[dielectric-dependent range-separated hybrid r²SCAN] 4% biaxially tensile-strained free-standing ML 2H-WSe2 containing one W_Se defect: most stable charge with Fermi level in mid gap = 0.00 e, highest stable charge = 1 e, lowest stable charge = -1 e